compound	symmetry	system	method	remark	computed band gap Eg [eV]	experimental value
anti-La2O3-type Mg3Sb2	-	+1% axial strain in the [0001] direction	PBE0	-	1.23	unstrained Mg3Sb2 (hexagonal, P-3m1): band gap 0.82 eV
Ti2HfSc6Mg3	Cmmm	-	HSE06	-	0.00	-
Mo2Si3C5	R3m	-1% axial strain in the [0001] direction	HISS	-	0.00	-
SnGe2	P-3m1	ε_biax = -0.5% in the (0001) plane	HSE12	-	0.00	-
Ga2AgSbSe2	I-4m2	-	HSE06	doubtful	0.27	-
Ga3Y4Al	P4/mmm	-	r2SCAN	-	0.00	-
Ir2NbCd	P4/mmm	-	HSE06	-	0.00	-
Al2Ba	Fd-3m	-	HSE06	-	0.00	-
TlZnAsSe	R3m	-	r2SCAN-L	-	0.00	-
La2O2Te	I4/mmm	under uniaxial strain of +2.25% in the [110] direction, other dimensions fixed	DD-RSH-CAM	-	2.83	-
Ga2TaAsO8	Cmmm	-1.2% biaxial strain in the (010) plane	DSH+SOC	-	4.35	-
Al2InP2N	Imm2	-	CAM-B3LYP	-	4.60	-
Al3In2N5	I-4m2	fixed In2Ga3N5 cell	HSE06	-	2.00	-
Hg6S5Se	P31m	-	HSE06	-	0.37	-
In2YCsI4Br2	P1	under uniaxial strain of +2% in the [001] direction, other dimensions fixed	r2SCAN0	-	3.91	-
GaScYN3	P3m1	+0.5% axial strain in the [1-100] direction	ωB97X	-	6.42	-